Task: estimate the HSE06 hybrid DFT result for interstitial Ag near the interface of amorphous Al2O3 on amorphous InGa3Zn2O8 (1.5 Å into the amorphous InGa3Zn2O8 from interface 2, bonded to 4 O at charge +3, bonded to 3 O + 1 Zn at charge +1) (remark: one site in one model; a metastable level; the glass itself may hold the carrier; includes a wider rearrangement of the stack; the defect moves or rebonds away from this site; not converged with the cell's size).
Answer: transition level above valence band of amorphous InGa3Zn2O8 (+3/+1) 0.80 eV

Task: estimate the r2SCAN meta-GGA result for an O vacancy with 2 N in place of 2 O beside it near the interface of amorphous HfO2 on amorphous InGa3Zn2O8 (0.2 Å into the amorphous HfO2 from interface 1) (remark: one site in one model; one charge is only metastable; the glass itself may hold the carrier; a nearby site is lower; a lower state of another sort isn't counted; includes a wider rearrangement of the stack; the same calculation in HSE06 missed its lab check).
Answer: transition level above valence band of amorphous InGa3Zn2O8 (+6/+5) 0.12 eV